Computed values

B impurity at the Sigma 3 (111) symmetric tilt boundary about [1-10] in bcc Mo, one solute per 0.69 nm² of boundary area / RPBE (remark: only its sign in r2SCAN was checked against measurements) / effect of solute on work of separation, per solute atom, Rice-Wang (positive = cohesion-enhancing, negative = embrittling), without solute rearrangement to other surface sites: 0.92 eV
manganese substituted for copper at the (112)[1-10] symmetrical tilt grain boundary in theta-CuAl2, one solute per 0.83 nm² of boundary area / DFT-r2SCAN (remark: not checked against measurements; the fracture surfaces are metastable) / change in Griffith work of interfacial separation per solute atom (Rice-Wang, negative if embrittling), solute at the energetically preferred site on either fracture surface: 0.05 eV / ΔW_sep (solute at its lowest-energy fracture-surface site): 0.01 J/m2 / solute segregation energy to the free surface of CuAl2, substitutional bulk reference, most favourable site on either fracture surface (negative favours segregation): -0.30 eV
substitutional Co on Si sites at the (011) twin boundary of C54-TiSi2, 1.13 nm² of boundary area per solute atom, cell axes in order of increasing length a, b, c / RPBE (remark: not checked against measurements) / change in Griffith work of interfacial separation per solute atom (Rice-Wang, negative if embrittling), solute at the energetically preferred site on either fracture surface: -1.04 eV
(21-31) twin boundary in hcp Ru with W solute, one solute per 0.93 nm² of boundary area / RPBE (remark: only its sign in r2SCAN was checked against measurements) / change in Griffith work of interfacial separation per solute atom (Rice-Wang, negative if embrittling), solute at the energetically preferred site on either fracture surface: -0.14 eV
Zn in fcc Cu at the Σ = 11 symmetric tilt boundary, GB plane (113), rotation axis [1-10], one solute per 0.85 nm² of boundary area / DFT-r2SCAN (remark: only its sign was checked against measurements) / change in Griffith work of interfacial separation per solute atom (Rice-Wang, negative if embrittling), solute at the energetically preferred site on either fracture surface: -0.24 eV / ΔW_sep (solute at its lowest-energy fracture-surface site): -0.05 J/m2
Al at the Cu(111)/C-terminated 3C-SiC(-1-1-1) coincidence interface, 1 solute per 0.72 nm², 13:9 surface unit cell match, twist angle 13.9°, SiC strain -1.4% and -1.4% / DFT-r2SCAN (remark: this method missed its lab check; an idealized interface, with no sites tried inside the SiC) / ΔW_sep per solute atom (Rice-Wang), solute on the Cu fracture surface, negative for embrittlement: 0.12 eV / change in the Griffith work of interfacial separation due to the solute (solute on the Cu fracture surface): 0.03 J/m2
phosphorus atom replacing aluminum at the Σ3 [1-10](112) symmetric tilt grain boundary in RuAl of CsCl type, one solute per 0.87 nm² of boundary area / RPBE (remark: not checked against measurements) / change in Griffith work of interfacial separation per solute atom (Rice-Wang, negative if embrittling), solute at the energetically preferred site on either fracture surface: -0.97 eV
cobalt at the coincidence-lattice interface of copper (111) with the nitrogen-terminated (111) face of TiN, 1 solute per 0.66 nm², 4:3 surface unit cell match, twist angle 30°, TiN strain -2.4% and -2.4% / RPBE (remark: the same calculation in r2SCAN missed its lab check; an idealized interface, with no sites tried inside the TiN) / ΔW_sep per solute atom (Rice-Wang), solute on the Cu fracture surface, negative for embrittlement: 0.35 eV
Cl at the Σ3 (112)[1-10] symmetric tilt grain boundary in fcc Ir, one solute atom per 0.72 nm² / RPBE (remark: only its sign in r2SCAN was checked against measurements) / change in Griffith work of interfacial separation per solute atom (Rice-Wang, negative if embrittling), solute at the energetically preferred site on either fracture surface: -5.17 eV
Ta_Ni at the Σ5 (310)[001] STGB of CsCl-type NiAl, one solute per 0.78 nm² of boundary area / DFT-PBEsol (remark: not checked against measurements) / effect of solute on work of separation, per solute atom, Rice-Wang (positive = cohesion-enhancing, negative = embrittling), without solute rearrangement to other surface sites: 1.29 eV
Sb substituting for Si at the coincidence interface of tetragonal MoSi2(110) with Si-terminated 3C-SiC(111), 1 solute per 0.71 nm², 4:9 surface unit cell match, twist angle 0.1°, SiC strain -2% and -2.3% / DFT-PBEsol (remark: the same calculation in r2SCAN missed its lab check; an idealized interface, with no sites tried inside the SiC) / change in Griffith work of interfacial separation per solute atom (Rice-Wang, negative if embrittling), solute on the MoSi2 fracture surface: -1.23 eV
Mo at the Σ7 symmetric tilt GB with (321) boundary plane and [-111] rotation axis in fcc Rh, one solute per 0.81 nm² of boundary area / DFT-PBEsol (remark: only its sign in r2SCAN was checked against measurements) / change in Griffith work of interfacial separation per solute atom (Rice-Wang, negative if embrittling), solute at the energetically preferred site on either fracture surface: -0.24 eV
Cl substitutional for Si at the C11b MoSi2 (211) twin boundary, one solute per 0.85 nm² of boundary area / DFT-r2SCAN (remark: not checked against measurements) / effect of solute on work of separation, per solute atom, Rice-Wang (positive = cohesion-enhancing, negative = embrittling), without solute rearrangement to other surface sites: -2.87 eV / Δ(2γ_int), solute left at its as-cleaved site: -0.54 J/m2 / as-cleaved fracture-surface segregation energy relative to substitutional solute in bulk MoSi2 (negative = attractive): -4.65 eV
interstitial B at the Σ9 (221)[1-10] symmetric tilt grain boundary in fluorite CoSi2, one solute per 1.27 nm² of boundary area / DFT-r2SCAN (remark: not checked against measurements) / change in Griffith work of interfacial separation per solute atom (Rice-Wang, negative if embrittling), solute at the energetically preferred site on either fracture surface: -0.44 eV / ΔW_sep (solute at its lowest-energy fracture-surface site): -0.06 J/m2 / E_seg^FS (interstitial in bulk CoSi2 → lowest-energy site on either fracture surface, negative = bound): -1.89 eV
Cl_Si substitution at the CSL Σ5 (210)[001] symmetric tilt boundary in CaF2-structured NiSi2, one solute per 1.30 nm² of boundary area / DFT-PBEsol (remark: not checked against measurements; the cut leaves faces that lie above the crystal's plain ones) / change in Griffith work of interfacial separation per solute atom (Rice-Wang, negative if embrittling), solute at the energetically preferred site on either fracture surface: -2.52 eV
interstitially dissolved F at the [1-10] symmetric tilt Σ3 (112) grain boundary in CsCl-type RhAl, one solute per 0.87 nm² of boundary area / DFT-r2SCAN (remark: not checked against measurements) / change in Griffith work of interfacial separation per solute atom (Rice-Wang, negative if embrittling), solute at the energetically preferred site on either fracture surface: -3.66 eV / ΔW_sep (solute at its lowest-energy fracture-surface site): -0.67 J/m2 / E_seg^FS (interstitial in bulk RhAl → lowest-energy site on either fracture surface, negative = bound): -5.27 eV
Mg solute at the Σ5(310)[001] STGB in fcc Al, one solute per 1.01 nm² of boundary area / DFT-PBEsol (remark: only its sign in r2SCAN was checked against measurements) / change in Griffith work of interfacial separation per solute atom (Rice-Wang, negative if embrittling), solute at the energetically preferred site on either fracture surface: 0.10 eV